1. polar o-phase (Pca21) Hf0.5Zr0.5O2 (001) layer between two grounded Si-terminated CoSi2 (001) contacts, 8 cation planes thick, ordered alloy, fluorite-type CoSi2 strained to fit the film, abrupt single-domain model, polarization counted from cubic fluorite, with 1/2 O removed for each outermost cation at its top interface, polarized toward the top interface: r²SCAN+rVV10 (remark: the same calculation in HSE06 missed its lab check; the electrode is strained by up to 5.1%) electron barrier (interface that the polarization points away from) 1.50 eV, electron barrier (interface that the polarization points toward) 1.30 eV, hole barrier (interface that the polarization points away from) 3.08 eV, hole barrier (interface that the polarization points toward) 3.28 eV
2. a shorted capacitor of polar (Pca21) Hf0.5Zr0.5O2 (001) between W(110) electrodes, 8 cation planes thick, ordered alloy, bcc W strained to fit the film, abrupt single-domain model, polarization counted from cubic fluorite, with V in place of all the outermost cations and 1/2 O added for each outermost cation at its top interface, polarized toward the top interface: PBEsol with a finer k-mesh on r²SCAN+rVV10 geometries (remark: the same calculation in HSE06 missed its lab check; sensitive to spin) electron barrier (interface that the polarization points away from) 1.35 eV, electron barrier (interface that the polarization points toward) 2.19 eV, hole barrier (interface that the polarization points away from) 2.71 eV, hole barrier (interface that the polarization points toward) 1.88 eV
3. shorted capacitor of tetragonal (P4mm) BaTiO3 (001) on SrO-ended SrRuO3(001) and under TiN(001), 17 cation planes thick, ending in TiO2, cubic perovskite SrRuO3 and rock-salt TiN strained to fit the film, abrupt single-domain model, polarized away from the top interface: LDA on r²SCAN+rVV10 geometries (remark: the same calculation in HSE06 missed its lab check; the top electrode is strained by up to 6.1%; sensitive to the k-mesh; sensitive to spin; a band edge is near the Fermi level in r2SCAN+rVV10, so carriers may spill into the film; electrons in the film probably pin an interface's barrier) electron barrier (interface that the polarization points away from) 0.01 eV, electron barrier (interface that the polarization points toward) -0.04 eV, hole barrier (interface that the polarization points away from) 1.77 eV, hole barrier (interface that the polarization points toward) 1.82 eV
4. (001)-oriented polar orthorhombic HfO2 (space group Pca2_1) between short-circuited (110)-oriented molybdenum electrodes, 8 cation planes thick, bcc Mo strained to fit the film, abrupt single-domain model, polarization counted from cubic fluorite, with 1/2 N added for each outermost cation at its top interface, polarized away from the top interface: HSE06 band edges on the r²SCAN+rVV10 line-up (remark: this method missed its lab check) electron barrier (interface that the polarization points away from) 2.36 eV, electron barrier (interface that the polarization points toward) 2.78 eV, hole barrier (interface that the polarization points away from) 3.80 eV, hole barrier (interface that the polarization points toward) 3.37 eV
5. a shorted capacitor of tetragonal (P42/nmc) ZrO2 (100) between N-ended TiN(111) electrodes, 8 cation planes thick, clamped to the polar phase's lattice, pseudocubic indices, fourfold axis in the plane along the polar phase's long axis, rock-salt TiN strained to fit the film, abrupt single-domain model: r²SCAN+rVV10 (remark: the same calculation in HSE06 missed its lab check; an electrode reconstructed) electron barrier (mean of both interfaces) 1.78 eV, hole barrier (mean of both interfaces) 2.84 eV
6. (001)-oriented polar orthorhombic Hf0.5Zr0.5O2 (space group Pca2_1) between short-circuited (110)-oriented molybdenum electrodes, 8 cation planes thick, ordered alloy, bcc Mo strained to fit the film, abrupt single-domain model, polarization counted from cubic fluorite, with Zr in place of all the outermost cations at its top interface, polarized toward the top interface: TASK on r²SCAN+rVV10 geometries (remark: the same calculation in HSE06 missed its lab check) electron barrier (interface that the polarization points away from) 1.98 eV, electron barrier (interface that the polarization points toward) 2.54 eV, hole barrier (interface that the polarization points away from) 3.37 eV, hole barrier (interface that the polarization points toward) 2.81 eV
7. short-circuited Au/PbTiO3/Au heterostructure (tetragonal P4mm film, all layers (001)-oriented), PbO-terminated film of 17 cation planes between fcc Au electrodes strained to fit it, abrupt single-domain: RPBE on r²SCAN+rVV10 geometries (remark: the same calculation in HSE06 missed its lab check; the electrode is strained by up to 5.7%) electron barrier (interface that the polarization points away from) 1.36 eV, electron barrier (interface that the polarization points toward) 0.31 eV, hole barrier (interface that the polarization points away from) 0.36 eV, hole barrier (interface that the polarization points toward) 1.41 eV
8. a shorted capacitor of wurtzite Al0.67Sc0.33N (0001) between Ti-ended TiN(111) electrodes, 8 cation planes thick, ordered alloy with zigzag chains of the rarer cation, rock-salt TiN strained to fit the film, abrupt single-domain model, with Hf in place of all the outermost cations at its top interface, polarized toward the top interface: TASK on r²SCAN+rVV10 geometries (remark: the same calculation in HSE06 missed its lab check; the electrode is strained by up to 5.6%) electron barrier (interface that the polarization points away from) 0.74 eV, electron barrier (interface that the polarization points toward) 1.20 eV, hole barrier (interface that the polarization points away from) 3.15 eV, hole barrier (interface that the polarization points toward) 2.69 eV
9. (001)-oriented polar orthorhombic ZrO2 (space group Pca2_1) between short-circuited (111)-oriented gold electrodes, single-domain film of 8 cation layers, sharp interfaces, fcc Au electrodes strained to the film lattice, P relative to cubic fluorite: PBEsol with a finer k-mesh on r²SCAN+rVV10 geometries (remark: the same calculation in HSE06 missed its lab check; an electrode reconstructed) electron barrier (interface that the polarization points away from) 2.38 eV, electron barrier (interface that the polarization points toward) 2.56 eV, hole barrier (interface that the polarization points away from) 1.53 eV, hole barrier (interface that the polarization points toward) 1.35 eV
10. shorted capacitor of tetragonal (P4mm) PbTiO3 (001) between Ru(0001) electrodes, 11 cation planes thick, ending in TiO2, hcp Ru strained to fit the film, abrupt single-domain model: PBEsol on r²SCAN+rVV10 geometries (remark: the same calculation in HSE06 missed its lab check; a band edge is near the Fermi level in r2SCAN+rVV10, so carriers may spill into the film; electrons in the film probably pin an interface's barrier) electron barrier (interface that the polarization points away from) 0.15 eV, electron barrier (interface that the polarization points toward) 0.02 eV, hole barrier (interface that the polarization points away from) 1.54 eV, hole barrier (interface that the polarization points toward) 1.67 eV
11. a shorted capacitor of polar (Pca21) Hf0.5Zr0.5O2 (001) between N-ended TiN(111) electrodes, 8 cation planes thick, ordered alloy, rock-salt TiN strained to fit the film, abrupt single-domain model, polarization counted from cubic fluorite: PBEsol on r²SCAN+rVV10 geometries (remark: the same calculation in HSE06 missed its lab check; an electrode reconstructed) electron barrier (interface that the polarization points away from) 2.41 eV, electron barrier (interface that the polarization points toward) 3.85 eV, hole barrier (interface that the polarization points away from) 1.67 eV, hole barrier (interface that the polarization points toward) 0.23 eV
12. (111)-oriented polar orthorhombic ZrO2 (space group Pca2_1) between short-circuited (0001)-oriented ruthenium electrodes, 6 cation planes thick, hcp Ru strained to fit the film, abrupt single-domain model, polarization counted from cubic fluorite, with 1/2 H added for each outermost cation at its top interface, polarized toward the top interface: r²SCAN+rVV10 (remark: the same calculation in HSE06 missed its lab check) electron barrier (interface that the polarization points away from) 1.63 eV, electron barrier (interface that the polarization points toward) 1.73 eV, hole barrier (interface that the polarization points away from) 2.77 eV, hole barrier (interface that the polarization points toward) 2.67 eV